Computed values

a-InGaZnO (In:Ga:Zn = 3:1:1), O atom (bonded to 4 In; 3.10 Å from the defect) at an O vacancy holding one H (charge -1; as H on metal; the missing O was bonded to 3 In and 1 Ga; nearest metals Ga at 1.6 Å, In at 1.8 Å, In at 2.3 Å, In at 2.7 Å and In at 3.4 Å) / LAK on r2SCAN geometries (remark: such values missed their lab check; a learned potential made the glass; metals trap two of the electrons, and in HSE06 such forms are almost never as stable as charge +1) / NQCC C_Q for ¹⁷O: 1.88 MHz
amorphous InGaZnO4 (cooled at 3 K/ps), O atom (bonded to 1 In and 2 Ga; 2.65 Å from the defect) at interstitial H (charge -1; as H on metal; nearest metals Zn at 1.6 Å, Ga at 1.7 Å, Zn at 3.0 Å, Ga at 3.2 Å and In at 3.3 Å) / LAK on r2SCAN geometries (remark: such values missed their lab check; a learned potential made the glass; usually not the lowest form at this charge) / NQCC C_Q for ¹⁷O: 3.99 MHz
a-InGaO (In:Ga = 2:1), O atom (bonded to 2 In and 2 Ga; 2.55 Å from the defect) at an O vacancy holding one H (charge -1; as H on metal; the missing O was bonded to 2 In and 1 Ga; nearest metals Ga at 1.9 Å, In at 2.1 Å, In at 2.3 Å, In at 3.2 Å and Ga at 3.3 Å) / r2SCAN meta-GGA (remark: such values missed their lab check; a learned potential made the glass; metals trap two of the electrons, and in HSE06 such forms are almost never as stable as charge +1) / NQCC C_Q for ¹⁷O: -3.26 MHz / electric-field-gradient (EFG) asymmetry η: 0.49
a-InGaZnO (In:Ga:Zn = 2:1:3), O atom (bonded to 2 In and 2 Zn; 2.61 Å from the defect) at interstitial H (charge -1; as a hydroxyl; nearest metals Ga at 2.3 Å, Zn at 2.6 Å, Ga at 2.6 Å, In at 2.8 Å and In at 2.8 Å) / r2SCAN meta-GGA (remark: such values missed their lab check; a learned potential made the glass; metals trap two of the electrons, and in HSE06 such forms are almost never as stable as charge +1; includes a lasting rearrangement of the glass) / NQCC C_Q for ¹⁷O: 0.84 MHz / electric-field-gradient (EFG) asymmetry η: 0.81